Simulation summary

We ran DFT-HSE06 on a pair made of Nb on the Hf site and a H interstitial defect in monoclinic hafnium dioxide (net spin 1 μB at charge +1 and 0 μB at charge 0, in a metastable form at charge +1) (remark: a lower electronic state was found; such energies were too low in their lab check) and found that its vertical excitation energy from the defect level to the CBM, initial charge state 0 is 5.02 eV.